First-principles data

| compound | case | theory | remark | result |
|---|---|---|---|---|
| clean (110) surface of GaAs | reaction AsH3(g) → AsH2* + H* (dissociative adsorption; AsH2 goes to the Ga atom and H to the Sb atom) at two bonded surface atoms (bare Ga and bare Sb), cell cross-section 1.35 nm² parallel to the surface | ωB97M-V//r2SCAN+rVV10 | not checked against measurements | ΔE$_{ads}$ before reaction (negative if bound) -0.68 eV; E$_{rxn}$ (product vs. separated reactants) -0.07 eV; product energy referenced to the separated reactants, at the energetically preferred site found -0.63 eV |
| amorphous SiO2 with 4.1 F per nm² | etch step (*O)2SiF2 + Cl2(g) → (*O)SiClF2 + *OCl (Cl2 breaking the Si-O back bond), at a site where one Si atom starts bonded to F at 1.56, F at 1.58, O at 1.60, O at 1.61 Å, 1.45 nm² cell | ωB97M-V//r2SCAN+rVV10 with a CCSD(T) cluster correction | not checked against measurements; one patch of a glass that a learned potential made; one site of one small amorphous model; the surface is metastable, as it has a lower form | adsorption energy of the reactant in the initial state, negative when bound -0.37 eV; product energy with respect to the separated reactants 1.47 eV |
| bare GaSb(110) | etch step HF(g) → F (on 1 Ga) + H (on 1 Sb) (HF splitting its H-F bond, starting over Ga and Sb), 1.58 nm² cell | rev-vdW-DF2//r2SCAN+rVV10 | not checked against measurements | energy of adsorption before reaction (negative = favourable) -0.39 eV; energy of reaction (infinitely separated reactants to product) -0.39 eV |
| ScF3(100) at its fivefold site | ligand transfer F* + GaCl3 → Cl* + GaFCl2, which hands Cl to a top Sc atom (originally bonded to 5 F), 1.62 nm² cell | RPBE//r2SCAN+rVV10 | not checked against measurements | adsorption energy of the reactant in the initial state, negative when bound -0.46 eV; ΔE$_r$ from isolated reactants to desorbed products 0.65 eV |
| Si(110):H (1 H per top Si) | etch step (*Si)(*SiH)2Si(NH2) + HCl(g) → (*Si)(*SiH)SiCl(NH2) + *SiH2 (HCl breaking the Si-Si chain bond), computational cell spanning 1.25 nm² in the surface plane | HSE06-D3(BJ)//r2SCAN+rVV10 with a CCSD(T) cluster correction | not checked against measurements | energy of adsorption before reaction (negative = favourable) -0.31 eV; energy of reaction (infinitely separated reactants to product) 0.94 eV |
| bare rutile TiO2(110) | reaction AlMe3 → AlMe2* + Me* (dissociative adsorption), 1.15 nm² cell | ωB97M-V//r2SCAN+rVV10 | not checked against measurements; sensitive to the slab's thickness | ΔE$_{ads}$ before reaction (negative if bound) -1.65 eV; product energy referenced to the separated reactants, at the energetically preferred site found -2.43 eV |
| bare zinc-blende ZnS(110) | etch step CHF3(g) → CHF2 (on 1 S) + F (on 1 Zn) (CHF3 breaking its C-F bond), 1.22 nm² cell | ωB97M-V//r2SCAN+rVV10 | not checked against measurements | adsorption energy of the reactant in the initial state, negative when bound -0.35 eV; product energy with respect to the separated reactants 0.42 eV |
| hydroxyl-terminated α-Al$_2$O$_3$(0001), 15.3 bridging OH per nm² | reaction (O)2AlEt* + H2O → (O)2Al(OH)* + C2H6 (co-reactant's ligand exchange; following O-H* + AlEt3 → O-AlEt2* + C2H6 and then O-H* + O-AlEt2* → (O)2AlEt* + C2H6; the grafted Al is bonded to two O and one OH of the surface), cell cross-section 1.37 nm² parallel to the surface | rev-vdW-DF2//r2SCAN+rVV10 | not checked against measurements | ΔE$_{ads}$ before reaction (negative if bound) -0.62 eV; reaction energy after desorption of the gaseous product, relative to the separated reactants -1.50 eV; ΔE$_{rxn}$ from the separated reactants to the adsorbed products, prior to desorption -1.73 eV; desorption energy E$_{des}$ (gaseous product) 0.22 eV |
| otherwise clean GaAs(001)-β2(2×4) | reaction AsH3(g) + Cl* → AsH2* + HCl(g) (exchange with a surface group; the molecule's H atom bonds to the surface group's Cl atom, and the rest of the molecule stays on the surface) at a surface Ga atom at the trench's edge, a neighbouring As bears H, 2.55 nm² cell | RPBE//r2SCAN+rVV10 | not checked against measurements | ΔE$_{ads}$ before reaction (negative if bound) -0.07 eV; reaction energy after desorption of the gaseous product, relative to the separated reactants 0.53 eV; ΔE$_{rxn}$ from the separated reactants to the adsorbed products, prior to desorption 0.66 eV; desorption energy E$_{des}$ (gaseous product) -0.13 eV |
| F-covered amorphous HfO$_2$ (6.7 F atoms/nm²) | ligand transfer F* + GeCl4 → Cl* + GeFCl3, which hands Cl to a top Hf atom (originally bonded to 5 F and 1 O), simulation cell with a 1.19 nm² cross-section parallel to the surface | HSE06-D3(BJ)//r2SCAN+rVV10 | not checked against measurements; one patch of a glass that a learned potential made; the surface is metastable, as it has a lower form | adsorption energy of the reactant in the initial state, negative when bound -0.83 eV; ΔE$_r$ from isolated reactants to desorbed products 0.31 eV; ΔE$_{rxn}$ (separated reactants → adsorbed products, before desorption) -0.30 eV; desorption energy of the product molecule 0.61 eV |
| hydroxylated wurtzite ZnO(0001), with 5.6 bridging OH per nm² | reaction O-H* + BCl3 → O-BCl2* + HCl (first ligand exchange), calculated in a cell of 1.08 square nanometers | HSE06-D3(BJ)//r2SCAN+rVV10 | not checked against measurements; includes a rearrangement of the surface; other bonds change too; the polar slab has an unscreened field | pre-reaction adsorption energy (negative = energetically favorable) -2.95 eV |
| W(110), with half a layer of O in threefold hollows (2×1) | reaction NH3 → NH2* + H* (dissociative adsorption), 1.13 nm² cell | RPBE//r2SCAN+rVV10 | not checked against measurements | ΔE$_{ads}$ before reaction (negative if bound) -0.53 eV; E$_{rxn}$ (product vs. separated reactants) -0.83 eV |
| (100) facet of LiF | ligand transfer F* + SOCl2 → Cl* + SOFCl, which hands Cl to a top Li atom (originally bonded to 5 F), simulation cell with a 1.18 nm² cross-section parallel to the surface | ωB97M-V//r2SCAN+rVV10 | not checked against measurements | adsorption energy of the reactant in the initial state, negative when bound -0.41 eV; ΔE$_r$ from isolated reactants to desorbed products 0.10 eV; ΔE$_{rxn}$ (separated reactants → adsorbed products, before desorption) -0.34 eV; desorption energy of the product molecule 0.44 eV |
| Ge(111), with one H on each top Ge atom | reaction Ge-H* + AlMe3 → Ge-AlMe2* + CH4 (ligand exchange on a hydrogen-ended surface), 1.25 nm² cell | ωB97M-V//r2SCAN+rVV10 | not checked against measurements | ΔE$_{ads}$ before reaction (negative if bound) -0.47 eV; reaction energy after desorption of the gaseous product, relative to the separated reactants -0.87 eV; ΔE$_{rxn}$ from the separated reactants to the adsorbed products, prior to desorption -1.08 eV; desorption energy E$_{des}$ (gaseous product) 0.21 eV |
| NH$_2$/NH-terminated β-Si$_3$N$_4$(0001) (6.0 and 6.0 nm⁻², respectively) | reaction N-H* + SiMe4 → N-SiMe3* + CH4 (first ligand exchange), calculated in a cell of 1.50 square nanometers | HSE06-D3(BJ)//r2SCAN+rVV10 | not checked against measurements | pre-reaction adsorption energy (negative = energetically favorable) -0.48 eV; ΔE from infinitely separated reactants to infinitely separated products -1.06 eV; energy of the adsorbed products relative to the separated reactants, prior to desorption -1.21 eV; desorption energy of the gaseous byproduct 0.16 eV |
| Si$_{0.5}$Ge$_{0.5}$(100)-2×1 with one H saturating the dangling bond of each dimer atom | etch step (*Ge)2(*SiH)Ge• + CH3F(g) → (*Ge)2(*SiH)GeF + CH3(g) (the dangling bond taking F from CH3F), computational cell spanning 1.22 nm² in the surface plane | RPBE//r2SCAN+rVV10 | not checked against measurements; one random arrangement of the alloy | energy of adsorption before reaction (negative = favourable) 0.16 eV; relative energy of the separated products (separated reactants = 0) 0.15 eV; ΔE (separated reactants → adsorbed products) 0.43 eV; desorption energy E$_{des}$ of the volatile product -0.28 eV |